Calculated properties

Q: What does r²SCAN give for Er on Si's site in ZrSiO4 [I41/amd]?
A: The number of unpaired spins in the +3 charge state (4f electrons not counted) is 0.0, the number of unpaired spins in the +2 charge state (4f electrons not counted) is 1, the number of unpaired spins in the +1 charge state (4f electrons not counted) is 0.0, the number of unpaired spins in the 0 charge state (4f electrons not counted) is 1 and the number of unpaired spins in the -1 charge state (4f electrons not counted) is 0.0.

Q: What does r²SCAN give for Er at the Al position in rhombohedral AlF3?
A: The number of unpaired spins in the +1 charge state (4f electrons not counted) is 1 and the number of unpaired spins in the 0 charge state (4f electrons not counted) is 0.0.